{"formula": "Re4SSe5Te2", "sg": "Pm", "xc": "LDA", "electronic DOS in a window of about ±0.4 eV centered on the Fermi energy [states/eV per atom]": 0.303}
{"formula": "PtSSe", "sg": "P3m1", "xc": "PBE+D3(BJ)", "electronic DOS in a window of about ±0.4 eV centered on the Fermi energy [states/eV per atom]": 0.210}
{"formula": "CrH2", "sg": "I4/mmm", "xc": "r2SCAN", "remark": "doubtful: it relaxed to a cell whose proportions differ from the given one's by over 8%", "electronic DOS in a window of about ±0.4 eV centered on the Fermi energy [states/eV per atom]": 0.232, "maximum local spin moment [Bohr magnetons]": 3.184}
{"formula": "NbW3S8", "sg": "P-6m2", "case": "-3% biaxial strain parallel to (0001)", "xc": "LDA", "electronic DOS in a window of about ±0.4 eV centered on the Fermi energy [states/eV per atom]": 0.198, "elastic strain energy [meV/atom]": 31.67, "mean biaxial stress (tension positive) [GPa]": -10.33}
{"formula": "antiperovskite Mn3GaC", "sg": "Pm-3m", "case": "spins ferromagnetic", "xc": "PBE", "electronic DOS in a window of about ±0.4 eV centered on the Fermi energy [states/eV per atom]": 0.887, "spin polarization near the Fermi level [%]": -32.00, "maximum local spin moment [Bohr magnetons]": 1.413, "measured": "Mn3GaC (cubic, Pm-3m): ordered moment 1.8 μB (for Mn, 4.2 K)"}
{"formula": "CdSn5O6", "sg": "Pmm2", "case": "-3% biaxial strain parallel to (001)", "xc": "LDA", "electronic DOS in a window of about ±0.4 eV centered on the Fermi energy [states/eV per atom]": 0.130, "elastic strain energy [meV/atom]": 16.20, "mean biaxial stress (tension positive) [GPa]": -5.817}
{"formula": "PtLiAu2", "sg": "P2/m", "xc": "PBEsol", "electronic DOS in a window of about ±0.4 eV centered on the Fermi energy [states/eV per atom]": 0.373}
{"formula": "Li2AgBi", "sg": "P4/mmm", "case": "P4/mmm-ordered, unlike-pair fraction 67%", "xc": "vdW-DF-C09", "remark": "doubtful", "electronic DOS in a window of about ±0.4 eV centered on the Fermi energy [states/eV per atom]": 0.293}
{"formula": "SnSSe", "sg": "Imm2", "case": "same cell size and shape as MoSSe", "xc": "PBE+D3(BJ)", "electronic DOS in a window of about ±0.4 eV centered on the Fermi energy [states/eV per atom]": 0.511}
{"formula": "HfNbTi2O8", "sg": "P-4m2", "xc": "LAK", "remark": "doubtful", "electronic DOS in a window of about ±0.4 eV centered on the Fermi energy [states/eV per atom]": 0.289, "spin polarization near the Fermi level [%]": 93.34}
{"formula": "RuCo2NiSi8", "sg": "Pmmm", "case": "-0.75% biaxial strain parallel to (001)", "xc": "PBEsol", "electronic DOS in a window of about ±0.4 eV centered on the Fermi energy [states/eV per atom]": 0.347, "mean biaxial stress (tension positive) [GPa]": -2.128}
{"formula": "TiNb2TaO8", "sg": "Pm", "xc": "PBE", "electronic DOS in a window of about ±0.4 eV centered on the Fermi energy [states/eV per atom]": 0.492, "spin polarization near the Fermi level [%]": 13.42, "maximum local spin moment [Bohr magnetons]": 0.221}
{"formula": "delta-molybdenum mononitride", "sg": "P6_3mc", "xc": "LDA", "electronic DOS in a window of about ±0.4 eV centered on the Fermi energy [states/eV per atom]": 0.394}
{"formula": "Y3Pd4", "sg": "R-3", "case": "ε = +4.5% along [0001], all other strain components zero", "xc": "LAK", "electronic DOS in a window of about ±0.4 eV centered on the Fermi energy [states/eV per atom]": 0.504}
{"formula": "Ta8CN7", "sg": "Pm", "case": "-1.5% [100] uniaxial strain", "xc": "r2SCAN", "electronic DOS in a window of about ±0.4 eV centered on the Fermi energy [states/eV per atom]": 0.235, "elastic strain energy [meV/atom]": 2.600, "axial stress under uniaxial loading (tensile positive) [GPa]": -4.097}
{"formula": "niobium dioxide (NbO2)", "sg": "C2/m", "case": "+1.2% biaxial strain parallel to (100)", "xc": "WC", "electronic DOS in a window of about ±0.4 eV centered on the Fermi energy [states/eV per atom]": 0.339}